[harmonic transition-state theory on optB88-vdW//rev-vdW-DF2] dissociation of adsorbed cyclo[CH(SiH2)CHCHCHCH] into adsorbed Cp and adsorbed SiH2 on Si-terminated C54-TiSi2(111) (remark: the same calculation in rev-vdW-DF2 missed its lab check on barriers; the surface itself rearranges): log10 of the backward rate constant in s⁻¹ (300 °C, per site at unit coverages) = 5.3
[r²SCAN-D4//ωB97X-D3(BJ)] F⁻ production by DEA to gas-phase RuF2Cl with RuFCl as the neutral fragment (remark: not checked against measurements): thermochemical threshold energy at 0 K = 0.41 eV
[HSE06] O-vacancy defect with NH added, near the a-HfO2/a-In2O3 heterointerface, a-In2O3 side of interface 1, d = 6.5 Å (remark: one site in one model): net spin moment (charge state 0) = 0.00 μB
[optB88-vdW//rev-vdW-DF2] orthorhombic MoI2 (molybdenum(II) iodide) in Cmce, No. 64 (remark: not checked against measurements): harmonic free energy of formation at 200 °C (from solid Mo and I2 gas at 1 bar) = -0.391 eV/atom, harmonic free energy of formation at 300 °C (from solid Mo and I2 gas at 1 bar) = -0.337 eV/atom, harmonic free energy of formation at 400 °C (from solid Mo and I2 gas at 1 bar) = -0.283 eV/atom
[r²SCAN] amorphous In-Ga oxide (In:Ga = 1:5), In atom (neighbours O at 2.08, 2.09, 2.13, 2.18 and 2.20 Å; nearest metal Ga at 2.88 Å; 2.38 Å from the defect) at an O vacancy (charge +2; the missing O was bonded to 1 In and 2 Ga; nearest metals Ga at 2.0 Å, In at 2.4 Å, Ga at 2.5 Å, Ga at 3.4 Å and Ga at 3.7 Å) (remark: such values missed their lab check, which had only other elements; a learned potential made the glass; the structure isn't a minimum in HSE06; includes a lasting rearrangement of the glass): quadrupole coupling C_Q of ¹¹⁵In = 361 MHz, field-gradient asymmetry η = 0.51
[r²SCAN ΔSCF] zinc-blende Si0.5Ge0.5 in F-43m, No. 216, P–P complex (P_Ge–P_Si), an ordered alloy, charge 0, atom: Si with 1 P at 2.26 Å and 3 Ge at 2.38 to 2.42 Å, 2.3 Å from the defect (remark: such values missed their lab check; one k-point can split like atoms by about 0.3 eV; the frozen core may make Si's shifts 10 to 20% too large): core-level Si 2p binding-energy shift (relative to the perfect crystal) = 0.32 eV, initial-state part of the Si 2p shift (relative to the perfect crystal) = 0.28 eV, final-state (screening) part of the Si 2p shift (relative to the perfect crystal) = 0.04 eV
[PBEsol on HSE06 geometries] β-trisilicon tetranitride, Ge replacing N, charge -2, spin 1/2, on the N site with 3 Si at a mean 1.74 Å, about Cs symmetry, nucleus: Si with 4 N at 1.72 to 1.74 Å, 4.54 Å from the atom with the most spin (remark: this charge is never the stable one; the isotropic part lacks core polarization): isotropic ²⁹Si hyperfine coupling a = -67.7 MHz, axial ²⁹Si hyperfine coupling b (A∥ = a + 2b) = -3.44 MHz
[B3LYP-D4/C-PCM] the second transition state in the aqueous cleavage of the Si-N bond of Si(NHSiH3)F2-NHSiH3 (a cluster model of silicon nitride) by OH⁻, 3 further explicit waters, etchant at 1 mol/L, associative path; at this point: H transfer: Si-N distance (bond to the leaving group) = 1.907 Å, magnitude of the imaginary frequency = 887 cm-1